Formula  Space group  Case  Theory  Remark  Result  experimental value
SnGe2Si  Cm  +1.5% uniaxial strain along [100]  GFN1-xTB (tight binding)  -  strain energy per atom 1.638 meV atom⁻¹; uniaxial stress (+ tensile, − compressive) 1.368 GPa  -
Mg₂GeHfO₆  Cc  -  GGA-PBE  -  hole effective mass m_h* harmonically averaged over directions 7.174 m0  -
In₂B₃P₅  Imm2  -  PBE+D3  -  mean density of states in a window of roughly ±0.2 eV centred on E_F 0.024 states/eV per atom  -
L10 AuAg  P4/mmm  -1.5% uniaxial strain along [100]  PBE+D3(BJ)  -  volume 17 Å³/atom  -
Rb2K2Se3S3  Cm  -  PBE+D3(BJ)  -  volume 30 Å³/atom  -
Ba2BiTaO6  C2/m  +0.5% biaxial strain in the (001) plane  GGA-PBEsol  -  strain energy per atom 0.401 meV atom⁻¹; avg. in-plane stress (+ = tension) 0.924 GPa  -
Sr₂FeCuO₆  Fm3̄m  +2.4% [111] uniaxial strain  GGA-PBEsol  doubtful  uniaxial stress (+ tensile, − compressive) 4.858 GPa  -
lanarkite (Pb₂SO₅)  -  -  r²SCAN  -  shortest S–X distance (X in the first shell) 1.478 Å; longest S–neighbour distance in the first coordination sphere 1.485 Å  -
GeHf₃C₃Sn  R3m  -  GGA-PBE  -  mean density of states in a window of roughly ±0.2 eV centred on E_F 0.240 states/eV per atom  -
NiFe  R3̄m  -  PW91  -  magnetization M 1.6 μB/atom  Fe0.5Ni0.5 (alloy, Fm-3m): saturation moment per atom 1.56 μB (single crystal, 300 K, disordered, volume magnetization)
tetragonal PbVO₃  -  ferromagnetic (001) planes stacked antiferromagnetically  PBE+D3(BJ)  -  largest local magnetic moment (spin contribution) 0.937 μB  -
MoH₆  Im3̄m  -  HSE  -  calculated energy band gap 0.0 eV  -